Al₂Ta (P4/mmm) by r²SCAN -> product of resistivity and electron mean free path along the c direction 8.089 10⁻¹⁶ Ω m²
SrCd2Sn2 (I4/mmm) by GGA-PBEsol -> product of resistivity and electron mean free path along the c direction 13.52 10⁻¹⁶ Ω m²
RhPdY₂ (P4/mmm) by BEEF-vdW -> product of resistivity and electron mean free path along the c direction 10.91 10⁻¹⁶ Ω m²
Zr₃Mg (I4/mmm) by GGA-PBEsol -> product of resistivity and electron mean free path along the c direction 29.93 10⁻¹⁶ Ω m²
AgHfGe (P6̄m2) by r²SCAN -> product of resistivity and electron mean free path along the c direction 12.73 10⁻¹⁶ Ω m²
AgCu3Ga2 (P3m1) by r²SCAN -> product of resistivity and electron mean free path along the c direction 9.987 10⁻¹⁶ Ω m²
SrLaAg2As2 (P-3m1) by r²SCAN -> product of resistivity and electron mean free path along the c direction 97.18 10⁻¹⁶ Ω m²
AlIn₂Hf₃ (P4/mmm) by r²SCAN -> product of resistivity and electron mean free path along the c direction 33.86 10⁻¹⁶ Ω m²
tungsten mononitride (WN) (P6̄2m), lattice fixed to that of TaN by GGA-PBEsol -> product of resistivity and electron mean free path along the c direction 7.161 10⁻¹⁶ Ω m²
ZrV2Ru3 (P4/mmm) by r²SCAN -> product of resistivity and electron mean free path along the c direction 16.53 10⁻¹⁶ Ω m²
MoW₅ (P4/mmm) by GGA-PBEsol -> product of resistivity and electron mean free path along the c direction 7.852 10⁻¹⁶ Ω m²
BaMg2Ge2 (I4/mmm) by r²SCAN -> product of resistivity and electron mean free path along the c direction 63.55 10⁻¹⁶ Ω m²
Rh₅Pt (P6̄2m) by r²SCAN -> product of resistivity and electron mean free path along the c direction 2.878 10⁻¹⁶ Ω m²
GaAuBaGe₂ (I4̄m2) by r²SCAN -> product of resistivity and electron mean free path along the c direction 31.06 10⁻¹⁶ Ω m²
Zr2CuH2 (I4/mmm) by r²SCAN -> product of resistivity and electron mean free path along the c direction 13.69 10⁻¹⁶ Ω m²
SnIn₃ (I4/mmm) by r²SCAN -> product of resistivity and electron mean free path along the c direction 7.244 10⁻¹⁶ Ω m²
Ga₃Ag₂Ba (P6/mmm), lattice fixed to that of BaAg₂Sn₃ by GGA-PBEsol -> product of resistivity and electron mean free path along the c direction 10.77 10⁻¹⁶ Ω m²
SnRhSr (P4/nmm) by GGA-PBEsol -> product of resistivity and electron mean free path along the c direction 21.66 10⁻¹⁶ Ω m², VRH Poisson's ratio 0.270, longitudinal sound speed in the polycrystalline material 3.637 km/s, polycrystalline transverse sound velocity 2.041 km/s, θD from the mean sound velocity 231.3 K
Cu₂SrBaSi₂ (P3̄m1) by r²SCAN -> product of resistivity and electron mean free path along the c direction 70.57 10⁻¹⁶ Ω m²
Mg2Pd3Ga (P-3m1), on the lattice of Mg2Pd3Sn by r²SCAN -> product of resistivity and electron mean free path along the c direction 9.788 10⁻¹⁶ Ω m²
IrZrBa (P4/nmm) by GGA-PBEsol -> product of resistivity and electron mean free path along the c direction 17.09 10⁻¹⁶ Ω m², VRH Poisson's ratio 0.337, longitudinal sound speed in the polycrystalline material 2.949 km/s, polycrystalline transverse sound velocity 1.464 km/s, θD from the mean sound velocity 163.3 K
Sn₂AuCu₃ (P3̄m1) by GGA-PBEsol -> product of resistivity and electron mean free path along the c direction 10.58 10⁻¹⁶ Ω m²
Al₂Zn₂La (I4/mmm) by GGA-PBEsol -> product of resistivity and electron mean free path along the c direction 22.61 10⁻¹⁶ Ω m²
Mg₂CaBa₃ (P4/mmm) by GGA-PBEsol -> product of resistivity and electron mean free path along the c direction 39.40 10⁻¹⁶ Ω m², VRH Poisson's ratio 0.232, longitudinal sound speed in the polycrystalline material 2.979 km/s, polycrystalline transverse sound velocity 1.760 km/s, θD from the mean sound velocity 165.8 K
NiZrSi (P4/nmm) by r²SCAN -> product of resistivity and electron mean free path along the c direction 36.75 10⁻¹⁶ Ω m²
ruthenium dioxide (RuO₂) (P4₂/mnm) by r²SCAN+D3(BJ) -> product of resistivity and electron mean free path along the c direction 14.71 10⁻¹⁶ Ω m²
Ti2InAlC (P4/mmm), on the lattice of Sc2InAlC by GGA-PBEsol -> product of resistivity and electron mean free path along the c direction 11.13 10⁻¹⁶ Ω m²
GaCu₂TiLa (I4̄m2), lattice fixed to that of LaTiIr₂Ga by GGA-PBEsol -> product of resistivity and electron mean free path along the c direction 23.11 10⁻¹⁶ Ω m²
SnIn₂CdSr (I4mm) by r²SCAN -> product of resistivity and electron mean free path along the c direction 55.93 10⁻¹⁶ Ω m²
Sc₃AsS₂ (P3̄m1) by r²SCAN -> product of resistivity and electron mean free path along the c direction 16.20 10⁻¹⁶ Ω m²
MgLu₂ (P6₃/mmc), lattice fixed to that of Lu₂In by r²SCAN -> product of resistivity and electron mean free path along the c direction 22.62 10⁻¹⁶ Ω m²
Ru₂CaSiP (I4mm) by r²SCAN -> product of resistivity and electron mean free path along the c direction 11.60 10⁻¹⁶ Ω m²